Calculations on In2GaAl2N5 (space group R3m) (+2% uniaxial strain along [1-100]) with SevenNet-0 (machine-learned potential) yield an average volume per atom of 13.1 A^3/atom.

Calculations on ScTiZr6Cu4 (space group I4mm) (+2.4% biaxial strain in the (001) plane, other dimensions held) with r2SCAN yield a mean nearest-neighbor separation of 2.857 Å, a d_min(Sc–first shell) of 2.756 Å and a longest Sc bond length in the first coordination shell of 2.756 Å.

Calculations on hexagonal Al3 Co1 Ru2 Ti3 (space group No. 189) with mBEEF yield an average volume per atom of 14.3 A^3/atom.

With PBEsol, we obtain for BaB2SiO6 (space group R-3) (remark: without LO-TO splitting) a top zone-centre optical mode of 1243 cm-1.

Calculations on tetragonal Se1 Sr2 Te1 (space group No. 123) with r2SCAN (remark: without LO-TO splitting) yield a top zone-centre optical mode of 152 cm-1.

Calculations on tetragonal Hg3 Te5 Zn2 (space group No. 119) ([001] axis strained uniaxially by +2.4%) with r2SCAN yield a length of lattice vector a of 4.468 Å, a c-axis lattice parameter of 32.81 Å, a calculated density of 6.949 g/cc, a mean nearest-neighbor separation of 2.741 Å, a d_min(Te–first shell) of 2.677 Å and a longest Te bond length in the first coordination shell of 2.841 Å.

Calculations on monoclinic La1 Lu1 O6 Y2 (space group No. 6) ([100] axis strained uniaxially by -1%) with PET-OMAD-S (machine-learned potential) (remark: doubtful: it relaxed to a cell whose proportions differ from the given one's by over 8%) yield an average volume per atom of 14.0 A^3/atom.

With r2SCAN+D3(BJ), we obtain for monoclinic Al1 Ga1 O8 Ta2 (space group No. 8) an average high-frequency dielectric constant of 3.795 and an isotropically averaged refractive index n(λ → ∞) of 1.948.

Calculations on monoclinic Ca1 O5 Sn1 Ti1 (space group No. 15) with HSE06 yield a calculated density of 4.458 g/cc, a mean nearest-neighbor separation of 1.977 Å, a length of lattice vector a of 6.924 Å, a lattice parameter b of 9.177 Å, a c-axis lattice parameter of 7.374 Å and a lattice parameter β (conventional cell) of 114.3 degrees.

Calculations on cubic Au1 Hf1 In1 Ir1 (space group No. 216) with LDA yield an average volume per atom of 17.4 A^3/atom.

Calculations on rhombohedral Br6 In1 Rb2 Sc1 (space group No. 148) with optPBE-vdW (remark: without LO-TO splitting) yield a top zone-centre optical mode of 214 cm-1.

With PBEsol, we obtain for Cd4Te3S (space group P-43m) a maximum zone-centre phonon frequency ω_max of the modelled cell of 238.2 cm-1 and an E_mix (ref. CdTe and CdS, both F4̄3m) of 26.19 meV per atom.